Pt2AuB (R-3m) | r²SCAN | interband ε2 (0.5 eV) 2.6 | interband ε2 (0.75 eV) 2.7 | interband ε2 (1 eV) 14 | interband ε2 (1.25 eV) 43 | interband ε2 (1.5 eV) 39 | interband ε2 (2 eV) 23
Zr<sub>8</sub>C<sub>4</sub>O<sub>3</sub> (C2/m, no. 12) | r²SCAN | interband ε2 (0.5 eV) 83 | interband ε2 (0.75 eV) 39 | interband ε2 (1 eV) 30 | interband ε2 (1.25 eV) 26 | interband ε2 (1.5 eV) 23 | interband ε2 (2 eV) 18